DFT results

Q: What does PET-OMAD-S (machine-learned potential) give for a neutral As-on-Ga antisite (next to 4 Sb) in Ga2AlAsSb2 [Imm2, orthorhombic] (30-atom cell, from the pure elements)?
A: The formation energy is 1.2 eV.

Task: estimate the r2SCAN+D3(BJ) result for the neutral H interstitial in ordered W0.5Mo0.5Te2 [P21/m, monoclinic] (24-atom cell, from the pure elements) (remark: doubtful: it includes the strain energy of another functional's geometry).
Answer: formation energy 0.6 eV